First-principles data

Ruddlesden–Popper Sr4Ti3O10 by r²SCAN+rVV10 -> shear modulus 102 GPa, Young's modulus 253 GPa
PtTi3N2 [#194] by r2SCAN -> shear modulus 115 GPa, Young's modulus 298 GPa
Ca3Rh4Ga4 [I-43m] by r2SCAN -> shear modulus 37 GPa, Young's modulus 98 GPa
Sc4GeSe3 [#139] by r2SCAN -> shear modulus 56 GPa, Young's modulus 138 GPa